First-principles data

Within r2SCAN meta-GGA, the CaCdPH (11-20) surface (space group No. 186) (10.5 Å slab) is found to have a valence band maximum below the vacuum level of 4.4 eV. Within HISS+SOC, the Cs3GaF6 (11-20) surface (space group No. 148) (10.1 Å slab) (remark: doubtful: the cells may differ in a second way, such as a distortion that only some of them made, so their differences needn't come from the stated change) is found to have a calculated band gap Eg of 8.1 eV. Within HISS, the Co5NiGa6 (010) surface (space group No. 65) (18.1 Å slab) is found to have a D(E) averaged from about 0.2 eV below to about 0.2 eV above EF of 0.148 states/eV per atom, a DOS spin polarization near EF of 30.86 % and a highest spin moment of any atom of 1.813 Bohr magnetons. the FeCoPdNi (110) surface (space group No. 99) (7.2 Å slab) was studied in HSE06 hybrid DFT, where its E_vac − EF equals 4.3 eV. A neutral Cl vacancy in a sheet of CuC4N2H4Cl2 (26-atom cell, from the pure elements) was studied in r²SCAN+rVV10, where its ΔEf equals 1.7 eV. Within PBEsol+DMFT, TiVO4 (space group No. 20) is found to have a largest long-lived d-shell local moment in the paramagnetic state of 0.973 Bohr magnetons, a maximum instantaneous local moment of a d shell of 1.550 Bohr magnetons and a quasiparticle mass renormalisation of 5.008. Within PBEsol+DMFT, a 2D sheet of FeMoO4Cl (space group No. 129) (1L) (remark: not the ground state) is found to have a largest long-lived d-shell local moment in the paramagnetic state of 4.641 Bohr magnetons and a maximum instantaneous local moment of a d shell of 4.677 Bohr magnetons. A neutral missing selenium atom in AsSeCl (space group No. 12) (36-atom supercell, referenced to the pure elements) was studied in r²SCAN-L (remark: doubtful: it includes the strain energy of another functional's geometry), where its ΔEf equals 0.9 eV. A substitutional zinc impurity at the platinum site (next to 8 Pt and 4 Rh) in Rh3Pt5 (space group No. 139) (doped with 20% zinc) was studied in PBEsol+DMFT, where its largest long-lived d-shell local moment in the paramagnetic state equals 0.143 Bohr magnetons and its maximum instantaneous local moment of a d shell equals 1.302 Bohr magnetons. the ScInAl2N4 (010) surface (space group No. 12) (6.1 Å slab) was studied in r2SCAN meta-GGA, where its electron affinity (EA) equals 3.5 eV. Within LDA+SOC, Na substituting for Ca in CaLaAl2Si2 (space group P-3m1) (1 in 4) is found to have a ΔE_sub of 1.7 eV. The neutral copper interstitial in CaRuO4 (space group No. 80) (supercell size: 24 atoms) was studied in HSE06 hybrid DFT, where its calculated largest eigenvalue gap in the neighborhood of the Fermi level equals 1.323 eV, its calculated energy gap between occupied and unoccupied states equals 1.323 eV, its total spin magnetic moment of the cell equals 1 Bohr magnetons and its highest spin moment of any atom equals 0.983 Bohr magnetons. CdZn2S2Te (space group No. 156) was studied in HSE06 hybrid DFT, where its cell volume per atom equals 25 A^3/atom. Within r²SCAN+rVV10, the PdNiF6 (10-10) surface (space group No. 148) (4.3 Å slab) is found to have a highest spin moment of any atom of 2.072 Bohr magnetons. the Rb2P2MnS6 (010) surface (space group No. 14) (18.3 Å slab) was studied in r2SCAN meta-GGA, where its highest spin moment of any atom equals 4.507 Bohr magnetons. A neutral chlorine-on-palladium antisite defect in K2PdF3Cl (space group No. 38) (supercell size: 28 atoms) was studied in r2SCAN meta-GGA, where its average outward relaxation of the first-neighbor shell around the defect equals 0.307 angstrom and its maximum change in position of a host atom equals 0.649 angstrom. Within TM, a neutral missing silver atom (site 3 of 5) in Ag12InSn3 (space group No. 123) (32-atom supercell, referenced to the pure elements) (remark: doubtful: it includes the strain energy of another functional's geometry) is found to have a ΔEf of 1.1 eV. A substitutional tin impurity at the aluminum site (site 1 of 5) in Ga3Al5N7P (space group No. 156) (substitution level 1/15) was studied in DFT-LDA (remark: doubtful: the moment doesn't fit the electron count, so bands are partly filled on this k-mesh), where its total spin magnetic moment of the cell equals 0.535 Bohr magnetons and its highest spin moment of any atom equals 0.103 Bohr magnetons. Within HSE06 hybrid DFT, HPbSeBr (space group C2/m) is found to have a calculated largest eigenvalue gap in the neighborhood of the Fermi level of 2.349 eV and a calculated energy gap between occupied and unoccupied states of 2.349 eV. the ordered Ta0.5Nb0.5Mo (110) surface (space group No. 123) (6.8 Å slab) was studied in HSEsol+SOC, where its E_vac − EF equals 4.8 eV. Within r²SCAN+rVV10, a substitutional bismuth impurity at the tin site (6-fold site) in CuMn2Sn2 (space group No. 13) (substitution level 1/12) is found to have a D(E) averaged from about 0.4 eV below to about 0.4 eV above EF of 0.523 states/eV per atom, a DOS spin polarization near EF of -27.55 %, a total spin magnetic moment of the cell of 39.42 Bohr magnetons and a highest spin moment of any atom of 3.660 Bohr magnetons. A neutral N vacancy (site 4 of 4) in Ga5AlN6 (space group Pmm2) (48-atom cell) was studied in r²SCAN+D4, where its calculated largest eigenvalue gap in the neighborhood of the Fermi level equals 2.418 eV and its calculated energy gap between occupied and unoccupied states equals 0.000 eV. A neutral titanium-on-indium antisite defect in Ti6InBi (space group No. 38) (32-atom supercell, referenced to the pure elements) was studied in HSE06 hybrid DFT (remark: doubtful: it includes the strain energy of another functional's geometry), where its ΔEf equals 0.6 eV. Within vdW-DF, a (110) surface slab of LaYRuCu (film thickness ~7 Å) is found to have a D(E) averaged from about 0.2 eV below to about 0.2 eV above EF of 0.711 states/eV per atom.